Computed values

Q: What does r2SCAN+D3(BJ) give for indium substituting for platinum (In_{Pt}) in SnPt₂Se₆ (tin platinum selenide) (P3̄m1) (x_In = 12.5%)?
A: The density of states within about 0.4 eV of the Fermi level is 0.152 states/eV per atom.